Simulation summary

hybrid DFT (HSE06) gives Al on Zr's site next to Sc on Hf's site in HfZrO4 (Pc) (polar orthorhombic phase, Hf and Zr in alternate (001) planes, charge -1, spin 1/2, about C1 symmetry, nucleus: Zr with 7 O at 2.01 to 2.41 Å, 2.41 Å from the atom with the most spin) (remark: this charge is never the stable one; the isotropic part lacks core polarization) a ⁹¹Zr anisotropic hyperfine coupling constant b (A∥ = a + 2b) of 0.26 MHz.
r2SCAN on HSE06 geometries gives a complex of a substitutional C impurity at the O site and a substitutional N impurity at the O site (C(O)–N(O)) in monoclinic ZrO2 (P2_1/c) (charge 0, spin 1/2, on the O site with 4 Zr at a mean 2.21 Å and the O site with 3 Zr at a mean 2.09 Å, about C1 symmetry, nucleus: Zr with 5 O at 2.03 to 2.46 Å, 1 C at 2.13 Å and 1 N at 2.15 Å, 2.15 Å from the atom with the most spin) (remark: this charge is never the stable one; the isotropic part lacks core polarization; in a test radical the isotropic part was over 25% off the all-electron value) a ⁹¹Zr anisotropic hyperfine coupling constant b (A∥ = a + 2b) of -0.67 MHz.